Computed values

According to r2SCAN+rVV10, pseudomorphic Cu on bare c-TaN(100) (remark: this method missed its lab check on wetting; depends on the slab's thickness, as the crystal is unstable; includes a change of the substrate itself; a soft, vacancy-free slab, unlike the real crystal; the slab's layers can slide, which moves energies by 0.2 eV) has a film growth energy per atom for ML 1 with unstrained bulk metal as the reference (negative sign = wetting) of 0.81 eV, a difference in surface energy between the 1 ML-covered and clean substrate, film atoms referenced to the bulk metal of 1.34 J m⁻² and a binding energy per atom of the first monolayer relative to free atoms (positive = bound) of 3.33 eV. According to rev-vdW-DF2, breakdown of CCC already adsorbed on Si-terminated TaSi₂(101̄2) into C2* and adsorbed C (remark: not checked against measurements; the surface itself rearranges) has an energy change of the surface reaction, each species adsorbed on its own of 0.87 eV. At the r2SCAN meta-GGA level, an In atom (bonded to 5 O; 3.86 Å from the defect) at interstitial H (charge +1; as a hydroxyl; nearest metals Ga at 2.4 Å, In at 2.7 Å, Ga at 3.0 Å, Ga at 3.0 Å and In at 3.1 Å) in a-InGaO (In:Ga = 1:1) (remark: such values missed their lab check, which had only other elements; a learned potential made the glass) shows a ¹¹⁵In quadrupole coupling C_Q (eQV_zz/h) of -305 MHz and a quadrupolar asymmetry parameter ηQ of 0.70. According to LAK on r2SCAN geometries, an O vacancy (charge +1; the missing O was bonded to 2 Ga and 2 Zn; nearest metals Ga at 1.8 Å, Ga at 1.9 Å, Zn at 2.5 Å, Zn at 2.7 Å and Zn at 3.3 Å) in amorphous In-Ga-Zn oxide (In:Ga:Zn = 1:1:4) (remark: not checked against measurements; a learned potential made the glass; it may ionize in a larger cell; this form is never the stable one in HSE06) has a standard deviation σ of the entire In, Ga and H hyperfine pattern in ESR of 91.8 mT, a standard deviation σ of the entire In, Ga and H hyperfine pattern in ESR after removing the nucleus with the largest contribution of 34.9 mT and a participation ratio P of the spin distribution (~160-atom cell, whole cell = 1) of 0.053. At the r2SCAN ΔSCF level, Si on the La site (Si_La) in hexagonal La₂O₃ [No. 164] (charge -1, atom: O with 1 Si at 1.73 Å and 3 La at 2.51 to 2.75 Å, 1.7 Å from the defect) (remark: such values missed their lab check) shows an O 1s BE shift referenced to the same crystallographic site in the pristine host of 0.60 eV, a ΔEB(O 1s) relative to the perfect-crystal O site average of 0.73 eV, an initial-state contribution to the O 1s core-level shift relative to the same site in the perfect crystal of 0.38 eV and a ΔEB(O 1s) due to final-state effects (vs. the same site in the pristine host) of 0.22 eV. At the r2SCAN ΔSCF on r2SCAN+rVV10 geometries level, a C atom (bonded to H, 2 C and Ru, and to Mo of the surface; C-C 1.52 to 1.53 Å, C-Ru 2.12 Å, C-surface Mo 2.29 Å; one of 2 alike) of intact adsorbed (benzene)(1,3-cyclohexadiene)ruthenium on bare (110)-oriented molybdenum surface (coverage 0.89 per nm²) (remark: not checked against measurements; partly dissociated, with a bond stretched by over 18%) shows a core-level C 1s binding-energy shift (relative to C bonded to H, 2 C and Ru in gaseous Ru(C6H6)(chd), 1.43, 1.52 and 2.16 Å from its heavy neighbours, after adding the adsorbate-free surface's work function) of -0.28 eV, an initial-state part of the C 1s shift (relative to C bonded to H, 2 C and Ru in gaseous Ru(C6H6)(chd), 1.43, 1.52 and 2.16 Å from its heavy neighbours, after adding the adsorbate-free surface's work function) of 2.21 eV and a final-state (screening) part of the C 1s shift (relative to C bonded to H, 2 C and Ru in gaseous Ru(C6H6)(chd), 1.43, 1.52 and 2.16 Å from its heavy neighbours, after adding the adsorbate-free surface's work function) of -2.49 eV. According to ωB97M-V//ωB97X-D3(BJ), the gas-phase dissociation MoOCl3⁺ → MoOCl2⁺ + Cl (remark: not checked against measurements) has a ΔE_diss(0 K) of 3.71 eV. At the GGA-PBEsol level, AlN [No. 186] (wurtzite structure) shows a cell parameter a of 3.114 Å and a c lattice constant of 4.985 Å. At the ωB97X-D3(BJ) level, the transition state of the gas-phase protolysis Al(C2H5)3 + CH3OH → Al(C2H5)2(CH3O) + C2H6 (singlet path) shows a H-C distance (forming bond) of 1.51 Å and a H–C Mayer bond order (forming bond) of 0.32. According to rev-vdW-DF2, the reaction SiCl3N(CH3)2* → SiCl2N(CH3)2* + Cl* on Si-terminated CoSi2(111) (remark: not checked against measurements) has an energy change of the surface reaction, each species adsorbed on its own of -1.11 eV. According to PBEsol on r2SCAN+rVV10 geometries, an unsupported 8-cation-layer (110) slab cleaved from ferroelectric o-HfO₂ (Pca21) (polar axis c, with 2 H2O taken up on each face per 36 Å² cell) (remark: the same calculation in r2SCAN+rVV10 missed its lab check) has a surface formation energy (mean of both faces, relative to the crystal and free H2O at 0 K) of 0.1 J m⁻² and a reaction energy per H₂O taken up by the bare film (negative if exothermic) of -1.829 eV. At the HSE06 on r2SCAN geometries level, an O atom (bonded to 2 In and 1 Zn; 1.70 Å from the defect) at interstitial H (charge +1; as a hydroxyl; nearest metals Ga at 2.5 Å, Ga at 2.5 Å, Zn at 2.6 Å, In at 2.9 Å and In at 3.2 Å) in amorphous InGaZnO4 of low density (4.75 g/cm³) (remark: such values missed their lab check; a learned potential made the glass; the structure isn't a minimum in HSE06) shows a ¹⁷O NMR quadrupolar coupling parameter C_Q of -3.64 MHz. According to rev-vdW-DF2, the band of the O-H stretch of hydrogen-bonded OH bonded to Si (the lower in wavenumber of 2 such; one mode per cell) at the reacting site before the step O-SiHCl2* + H2O → O-SiHCl(OH)* + HCl (earlier: SiHCl3 binds at O-H and loses Cl as HCl) on amorphous SiO₂ surface carrying 4.1 × 10¹⁴ OH/cm² (1.5 nm² cell) (remark: not checked against measurements; one small patch, and a learned potential made the glass) has an infrared intensity per cell for polarization perpendicular to the surface of 0.0 km/mol. At the RPBE level, interstitial N at the coincidence interface of Si-terminated CoSi2(111) with β-Si3N4(0001) (one solute atom per 0.49 nm², matched at 4:1 surface cells, rotated by 0°, Si3N4 strained by -1.2% and -1.2%) (remark: not checked against measurements; an idealized interface, with no sites tried inside the Si3N4) shows a segregation energy for the energetically preferred site, interstitial solute in bulk CoSi₂ as reference (negative = stable segregation) of -1.72 eV. According to transition-state theory on RPBE//r2SCAN+rVV10, the reaction Si2H6(g) → SiH3* + SiH3* (dissociative adsorption) at the two atoms of one dimer (bare Si and bare Si) on Si(001) 2×1 surface, H-terminated away from the reaction site, with one Ge atom in the nearest top-layer site of the same kind not bonded to the reaction site (2.36 nm² cell) (remark: r2SCAN+rVV10 missed its lab check on barriers) has a log rate (base 10, s⁻¹ per free site) with the gas at 1 Torr as the initial state, at 400 °C of -5.3, a log rate (base 10, s⁻¹ per free site) with the gas at 1 Torr as the initial state, at 600 °C of -3.7, a log rate (base 10, s⁻¹ per free site) with the gas at 1 Torr as the initial state, at 800 °C of -2.6 and a log rate (base 10, s⁻¹ per free site) with the gas at 1 Torr as the initial state, at 1000 °C of -1.8. At the ωB97M-V//ωB97X-D3(BJ) level, gaseous YMe (name: methylyttrium) shows a ground-state spin multiplicity (2S + 1) of 1. At the HSE06 on r2SCAN geometries level, an O atom (of a hydroxyl; neighbours In at 2.20 Å (which has 5 O), In at 2.23 Å (6 O), In at 2.25 Å (6 O); H at 1.012 Å; 1.01 Å from the defect) at an O vacancy holding two H (charge +2; as one H on metal and a hydroxyl; the missing O was bonded to 4 In; nearest metals In at 2.1 Å, In at 2.2 Å, In at 2.3 Å, In at 2.6 Å and In at 3.6 Å) in amorphous In-Ga oxide (In:Ga = 2:1) (remark: such values missed their lab check; a learned potential made the glass; the sign means little, as η is near 1) shows a ¹⁷O NMR quadrupolar coupling parameter C_Q of 3.27 MHz and a quadrupolar asymmetry parameter ηQ of 0.99. According to r2SCAN on r2SCAN+rVV10 geometries, a C atom (bonded to 3 H and N; one of 4 alike) of gaseous tetrakis(ethylmethylamido)hafnium (Hf(NEtMe)4) (isolated molecule) has a ground-state Bader charge of C of 0.40 e, a Bader charge on core-ionised C, counting the hole's positive charge of -0.75 e and a CLS_max − CLS_min for C 1s over like atoms (initial state) of 0.18 eV. According to transition-state theory on ωB97M(2)//PBE0-D3(BJ), the gas-phase reaction La(NEt2)3 → LaH(NEt2)2 + EtN=CHMe (remark: not checked against measurements; the saddle lies below the separated products) has a log10 of the high-pressure-limit rate constant in s⁻¹ at 200 °C of 0.8, a log10 of the high-pressure-limit rate constant in s⁻¹ at 300 °C of 4.3 and a log10 of the high-pressure-limit rate constant in s⁻¹ at 400 °C of 6.2. At the rev-vdW-DF2 level, the reaction Ni(acac)* + O* → Ni* + CH3C(O)2CHC(CH3)O* on Ni(111) (acac: acetylacetonate) (remark: this method puts whole depositions too far uphill) shows an energy change of the surface reaction, each species adsorbed on its own of 1.40 eV. At the HSE06 ΔSCF level, an O atom (bonded to 3 Hf at 1.99 to 2.25 Å; 1.5 Å into the amorphous HfO2 from the interface) in a stack of HfO₂ on GaAs(001) with Ga termination (remark: atoms' shifts narrowly missed their lab check; one small model of the interface) shows an O 1s CLS vs. mean BE inside a-HfO₂ of -0.77 eV. At the HSE06 hybrid DFT level, Fe on the In site (Fe_In) in bixbyite In₂O₃ [No. 206] (charge +1, spin 2, on the In site with 6 O at a mean 2.19 Å, about C2 symmetry, nucleus: O with 3 In at 2.14 to 2.22 Å and 1 Fe at 2.15 Å, 2.15 Å from the atom with the most spin, mean of 2 alike) shows a ¹⁷O HFC principal value Aii (lowest in magnitude) of -9.83 MHz, a ¹⁷O A-tensor eigenvalue of intermediate magnitude of -10.4 MHz, a ¹⁷O A-tensor eigenvalue of largest magnitude of -24.7 MHz and a core contribution to the ¹⁷O Fermi contact term of 4.29 MHz. According to r2SCAN meta-GGA, a Ga atom (with a share of the trapped electrons; neighbours O at 1.87, 1.89 and 2.08 Å; nearest metal Ga at 2.52 Å; 1.71 Å from the defect) at an O vacancy (charge 0; the missing O was bonded to 3 Ga; nearest metals Ga at 1.6 Å, Ga at 1.7 Å, Ga at 2.4 Å, Ga at 2.8 Å and Ga at 3.2 Å) in amorphous InGaZnO_x (In/Ga/Zn molar ratio 1/4/1) (remark: a learned potential made the glass) has a gain ΔNs in sphere-integrated s-state occupation, referenced to the same atom in the defect-free system of 0.12. At the LAK on r2SCAN geometries level, a Zn atom (neighbours O at 1.92, 1.95, 2.11 and 2.34 Å; H at 1.78 Å; nearest metal In at 3.22 Å; 1.78 Å from the defect) at interstitial H (charge 0; as H on metal; nearest metals Zn at 1.8 Å, Ga at 2.5 Å, Ga at 2.9 Å, Ga at 3.0 Å and Ga at 3.1 Å) in amorphous In-Ga-Zn oxide (In:Ga:Zn = 1:2:1) (remark: a learned potential made the glass; the isotropic part lacks core polarization; this form is never the stable one in HSE06) shows a contact hyperfine coupling to the Zn-67 nucleus of -24.2 MHz, a zinc-67 principal hyperfine parameter A of smallest magnitude of -5.1 MHz, a principal ⁶⁷Zn hyperfine coupling constant of intermediate magnitude of -32.9 MHz and a zinc-67 principal hyperfine parameter A of largest magnitude of -34.8 MHz.